First-principles data

Formula, Symmetry, Functional, Remark, Energy of mixing from MgCdS2 and MgCdSe2 in the Pmmn structure [meV/atom]
MgCdSeS, Pmm2, PET-OMat-S (machine-learned potential), -, 18.14
Mg2Cd2Se3S, Pmm2, HSE06, doubtful: it includes the strain energy of another functional's geometry, 5.746